{"formula": "otherwise H-covered silicon(001)-2×1, strained by −1.5% in-plane", "case": "reaction Cl* + H* → HCl(g) (recombinative desorption) at the two atoms of one dimer (Si-Cl and Si-H), 2.29 nm² cell", "xc": "r2SCAN+rVV10", "remark": "the saddle may be that of another motion", "zero-point correction to the activation barrier [eV]": -0.05}